First-principles data

Sn4S5Te3 (P3m1, #156), +1% uniaxial strain along [1-100]
functional: r2SCAN+D3(BJ)
average strain perpendicular to the loading direction: -0.328 %

Y5N (R-3m), -0.75% uniaxial strain along [1-100]
functional: DFT (r2SCAN)
average strain perpendicular to the loading direction: 0.179 %

PtAu5 (P-62m), -2% uniaxial strain along [1-100]
functional: DFT (r2SCAN)
average strain perpendicular to the loading direction: 0.745 %

SnTiBa2O6 (P4/mmm, #123), +1.5% uniaxial strain along [001]
functional: DFT (r2SCAN)
average strain perpendicular to the loading direction: -0.371 %

Ni5Ir2Fe3 (P3m1, #156), +1.5% uniaxial strain along [0001]
functional: DFT-PBEsol
average strain perpendicular to the loading direction: -0.321 %

β-gallium monoselenide, -0.5% uniaxial strain along [0001]
functional: HSE06+D3
average strain perpendicular to the loading direction: -0.018 %

VS2H (R3m, #160), +1% uniaxial strain along [1-100]
functional: HSE06+D3
average strain perpendicular to the loading direction: -0.218 %

Lu2YLa3O9 (P3m1, #156), +1% uniaxial strain along [0001]
functional: hybrid DFT (HSE06)
average strain perpendicular to the loading direction: -0.245 %

TaPd6Al (P4/mmm), +2% uniaxial strain along [001]
functional: DFT (r2SCAN)
average strain perpendicular to the loading direction: -0.650 %

BiPd6As (R-3m, #166), +1.5% uniaxial strain along [0001]
functional: DFT (r2SCAN)
average strain perpendicular to the loading direction: -0.472 %

Ni6FeGe (P4/mmm, #123), +0.8% uniaxial strain along [001]
functional: DFT-PBEsol
average strain perpendicular to the loading direction: -0.288 %

AlNb2C MAX phase (P63/mmc, #194), +2.4% uniaxial strain along [11-20]
functional: DFT (r2SCAN)
average strain perpendicular to the loading direction: -0.623 %

Sn3Gd (P4/mmm, #123), -0.5% uniaxial strain along [110]
functional: DFT-PBEsol
average strain perpendicular to the loading direction: 0.165 %

In3GaSb4 (I-42m), -1% uniaxial strain along [110]
functional: DFT (r2SCAN)
average strain perpendicular to the loading direction: 0.268 %

VTi2Si3C6 (P3m1), +2% uniaxial strain along [11-20]
functional: DFT (r2SCAN)
average strain perpendicular to the loading direction: -0.488 %

Pt5S8Se2 (P-3m1, #164), +1% uniaxial strain along [1-100]
functional: HSE06+D3
average strain perpendicular to the loading direction: -0.587 %

CdHgZn2S4 (I-42m), +2% uniaxial strain along [001]
functional: hybrid DFT (HSE06)
average strain perpendicular to the loading direction: -0.787 %

Hf4C2AsS (P-6m2, #187), +1% uniaxial strain along [0001]
functional: DFT (r2SCAN)
average strain perpendicular to the loading direction: -0.293 %

C14 Laves phase Re2U, +3% uniaxial strain along [0001]
functional: DFT (r2SCAN)
average strain perpendicular to the loading direction: -1.107 %

V2Ta3Nb2C7 (R3m), +2.4% uniaxial strain along [0001]
functional: DFT (r2SCAN)
average strain perpendicular to the loading direction: -0.611 %

CrPt2Cd (P4/mmm), +1.2% uniaxial strain along [110]
functional: DFT (r2SCAN)
average strain perpendicular to the loading direction: -0.395 %

ZnMgSe2 (P3m1, #156), +3% uniaxial strain along [0001]
functional: DFT (r2SCAN)
average strain perpendicular to the loading direction: -0.748 %

AgNiPd6 (P4/mmm, #123), +0.5% uniaxial strain along [001]
functional: DFT-PBEsol
average strain perpendicular to the loading direction: -0.201 %

3R-Lu2CCl2, -2% uniaxial strain along [1-100]
functional: r2SCAN+D3(BJ)
average strain perpendicular to the loading direction: 0.404 %